Computed values

Formula & Case & Functional & Remark & Result \\
\hline
amorphous SiO2 with 4.1 OH per nm² & reaction O-[C5H13O2Si]* + MoO2Cl2 → O-MoOCl2(O[C5H13O2Si])* at a full inhibitor layer of trimethoxy(propyl)silane (bound by Si(nPr)(OMe)3 + H* → SiC5H13O2* + CH4O; 2.8 per nm²), less one molecule per cell,, 1.45 nm² cell & HSE06-D3(BJ)//r2SCAN+rVV10 & not checked against measurements; from a constrained structure, not a true saddle; one patch of a glass that a learned potential made; the slab has a lower form; the true top may be higher & ETS relative to the separated reactants 0.55 eV; ETS − EIS, with the adsorbed state as initial state (IS) 1.44 eV \\
amorphous InGaZnO4 of low density (5.24 g/cm³) & Ga atom (bonded to 4 O at 1.82 to 1.87 Å) (the highest in coupling of 3 such), defect-free, quenched sample 4 & HSE06 on r2SCAN geometries & such values missed their lab check; a learned potential made the glass & ⁷¹Ga C_Q 26.5 MHz \\